First-principles data

Crystal & Space group & Method & Result \\
\hline
PbCeV2O8 & I-4m2 & r²SCAN shifted to the HSE06 gap & refractive index at 589 nm (across c) 2.77; refractive index at 589 nm (along c) 2.95 \\
wurtz-stannite GaCd$_2$AgSe$_4$ & - & r²SCAN+rVV10 & hole mass (along b) 0.40 m_e; hole mass (along a) 1.6 m_e; hole mass (along c) 1.7 m_e \\